Simulation summary

When the W(Li) defect in LiNbO3-type lithium tantalate is calculated with DD-RSH-CAM (remark: an unsure finite-size correction), the emission width at 300 K (hole capture at charge +4) is 0.79 eV. When the C(Se) defect in cristobalite-like germanium diselenide (I-42d, no. 122) is calculated with DD-RSH-CAM, the emission width at 300 K (hole capture at charge -2) is 0.37 eV. We ran DD-RSH-CAM on the B(i) defect in 4H-silicon carbide (P6_3mc, no. 186) (remark: a lower state may be missing; this method missed its lab check on levels) and found that its emission width at 300 K (electron capture at charge +2) is 0.45 eV. When the Gd(In) defect in ZnInGaO4 (indium gallium zinc oxide) (R3m, no. 160) is calculated with DD-RSH-CAM (remark: not converged with the cell's size; the carriers may be the host's own; a charge may not be stable), the emission width at 300 K (electron capture at charge +1) is 0.67 eV. We ran HSE06 on the Gd(Si) defect in zincblende GeSi (remark: not converged with the cell's size; a charge may not be stable; not checked against measurements) and found that its emission width at 300 K (electron capture at charge 0) is 0.30 eV. We ran DD-RSH-CAM on the C(Al) defect in magnesium aluminate spinel (Fd-3m, no. 227) (remark: this method missed its lab check on levels) and found that its emission width at 300 K (hole capture at charge 0) is 1.21 eV. We ran HSE06 on the P(i) defect in α-silicon nitride (P31c, no. 159) (remark: a lower state may be missing; this method missed its lab check on levels) and found that its emission width at 300 K (hole capture at charge -1) is 0.72 eV. When the C(S) defect in wurtzite cadmium sulphide is calculated with HSE06, the emission width at 300 K (hole capture at charge -1) is 0.40 eV.